{"formula": "CsNdS2", "sg": "P63/mmc", "xc": "r²SCAN+rVV10", "G [GPa]": 25.2, "Young's modulus [GPa]": 63.4, "transverse contraction ratio": 0.26, "theoretical density [g/cm^3]": 4.60, "bulk modulus B [GPa]": 43.9, "elastic anisotropy (universal index)": 0.01}
{"formula": "CoO3RbYb", "sg": "Cmcm", "xc": "r²SCAN+U", "separation of the two highest valence bands in the VBM spin channel [eV]": 0.11}